Calculated properties

crystal, space group, case, theory, remark, result
alpha-cristobalite SiO2 (101) surface carrying 4.9 × 10¹⁴ single silanols/cm², -, "band of the antisymmetric C-H stretch of CH3 bonded to N (2 modes per cell) at the reacting site after the step O-HfCl3* + Me2NNH2 → O-HfCl2(NHNMe2)* + HCl (earlier: HfCl4 binds at O-H and loses Cl as HCl), cell area 1.6 nm²", rev-vdW-DF2, such values missed their lab check in r2SCAN+rVV10; the product may have lower forms, intensity-weighted average harmonic wavenumber 3066 cm⁻¹
α-Al2O3, -, "aluminum-site scandium (Sc_{Al}), defect charge -1, spin moment 1 μB, 1×10²⁰ defects per cm³, phonon-electron scattering not included", PBEsol (partly with r2SCAN force constants) + T-matrix and Boltzmann transport, the same calculation in r2SCAN missed its lab check on dopants that give free carriers; the defect's scattering is probably a little low; leaves out scattering by the defect's spin or reorientation; sensitive to a small gap between the defect's levels, ⟨τph-def⁻¹⟩ at 2 THz (IFC perturbation only) 0.33 ns⁻¹; ⟨τph-def⁻¹⟩ at 3 THz (IFC perturbation only) 1.6 ns⁻¹; ⟨τph-def⁻¹⟩ at 4 THz (IFC perturbation only) 5.3 ns⁻¹; ⟨τph-def⁻¹⟩ at 6 THz (IFC perturbation only) 59 ns⁻¹; ⟨τph-def⁻¹⟩ at 8 THz (IFC perturbation only) 95 ns⁻¹; ⟨τph-def⁻¹⟩ at 12 THz (IFC perturbation only) 120 ns⁻¹
Bi3SbTe6, R-3m, "interstitial chromium (Cr_{i}), ordered alloy", r2SCAN+rVV10 with HSE06 band edges, a lower state may be missing; a charge may not be stable; such peaks were too low in GaN; this method missed its lab check on levels, emission peak energy for radiative electron capture in charge state +2 0.34 eV
non-crystalline In–Ga–Zn oxide with [In]:[Ga]:[Zn] = 3:2:1, -, "O atom (bonded to 2 In, 1 Ga and 1 Zn; to 1 In, 1 Ga and 1 Zn without the defect; 3.34 Å from the defect) at an O vacancy (charge +2; the missing O was bonded to 1 In and 2 Ga; nearest metals Ga at 1.7 Å, In at 2.4 Å, Ga at 2.9 Å, Ga at 3.0 Å and In at 3.4 Å)", LAK on r2SCAN geometries, such values missed their lab check; a learned potential made the glass; includes a lasting rearrangement of the glass, ¹⁷O C_Q 2.36 MHz
Mo/a-Al2O3/Mo junction with (110)-oriented electrodes, -, Al atom (bonded to 4 O at 1.70 to 1.82 Å; 5.2 Å into the amorphous Al2O3 from the electrode's outer plane) in a stack, PBEsol ΔSCF on r2SCAN geometries, "atoms' shifts narrowly missed their lab check; one small model of the interface; the stack has a lower, rebuilt form; the shift's zero is unsure by a few tenths of an eV; the frozen core made Al's shifts 12% off in test molecules", core-level shift (CLS) of Al 2p from its mean binding energy in amorphous Al2O3 between 3 and 5.5 Å from the metal -0.21 eV; initial-state term of ΔEB(Al 2p) relative to the mean EB at 3–5.5 Å from the metal in the a-Al2O3 -0.29 eV; screening contribution to the Al 2p binding energy shift relative to the average at 3–5.5 Å from the metal in amorphous Al2O3 0.08 eV
aqueous [Ca(C6H5O7)(H2O)5]⁻ ⇌ [Ca(C6H5O7)(OH)(H2O)3]²⁻ + H2O + H⁺, -, "ligand, in any protonation state: citrate", r2SCAN-D4/SMD//B3LYP-D4 with 12 explicit outer waters, the same calculation in ωB97M-V/SMD missed its lab check; the method's mean absolute error on like measurements is 2.6 log units, −log₁₀ Ka (T = 25 °C) 12.1
antiferroelectric ZrPbO3, -, "lead-site cobalt (Co_{Pb}), 4g Wyckoff position, first coordination shell of 4 oxygen atoms at an average distance of 2.50 Å", r2SCAN with HSE06 band edges, less sure for a partly filled d or f shell; the host's gap is unsure; this method missed its lab check, trap level Et − Ev (3+/+) 0.53 eV; trap depth Ec − Et (3+/+) 3.33 eV; trap level Et − Ev (+/0) 1.60 eV; donor ionization energy (+/0) 2.26 eV; acceptor ionization energy (0/−) 2.37 eV; trap depth Ec − Et (0/−) 1.48 eV
free-standing (001) slab of polar orthorhombic (Pca21) ZrO2 with 6 cation layers, -, "polar axis ∥ c, per 1×2 cell of 53 Å²: 2 OH⁻ on the positive face, 2 H⁺ on the negative face, 2 In-for-Zr substitutions, 1 O vacancy, with In in the surface cation layer at the positive end of the polarization", r2SCAN on r2SCAN+rVV10 geometries, not checked against measurements; includes a lasting rearrangement of the host, "solution energy per In from bixbyite-type (C-type) In2O3, precipitating monoclinic ZrO2 0.075 eV per In"
amorphous indium-gallium oxide (1:2 In:Ga), -, "O atom (bonded to 3 In and 1 Ga; 3.71 Å from the defect) at interstitial H (charge -1; as a hydroxyl; nearest metals Ga at 2.3 Å, Ga at 2.5 Å, In at 2.5 Å, Ga at 2.9 Å and In at 3.0 Å)", HSE06 on r2SCAN geometries, "such values missed their lab check; a learned potential made the glass; metals trap two of the electrons, and in HSE06 such forms are almost never as stable as charge +1; includes a lasting rearrangement of the glass", ¹⁷O C_Q -1.50 MHz
"fluorinated wurtzite ZnO(10-10), with 11.9 F per nm²", -, "surface Zn atom (bonded to 2 F and O, and to Cl of the adsorbate; 0.1 Å below the adsorbate-free surface's top heavy atom; one of 2 alike) beside reacted SiHCl3 (split into Cl2HSi (on O) and Cl (on Zn)), coverage 0.75 per nm²", HSE06 ΔSCF on r2SCAN+rVV10 geometries, "its lab check passed, but had no case like this; the surface is metastable, as it has a lower form; other products may be lower", zinc 2p3/2 core-electron binding energy shift (ΔCEBE) from the same level in the substrate 0.86 eV
plasma-free ALD of Rh metal on Rh(111) with [RhCl(CO)2]2 and HCHO, -, "doses: 10 Pa for 2 s then 100 Pa for 10 s, with 5 s purges", a mean-field microkinetic model on optB88-vdW//rev-vdW-DF2 (worse than guessing on published processes), "this model missed its lab check; the model has no sink for the precursor's carbon, so any that stays limits growth; the window has gaps", low-temperature edge of the ALD window for temperatures scanned from 50 to 400 °C 100 °C
gaseous BeF, -, name: beryllium monofluoride, binary-encounter-Bethe (BEB) theory on Hartree-Fock orbitals with an ωB97M-V threshold, this method missed its lab check, peak total electron-impact ionisation cross-section 2.82 Å²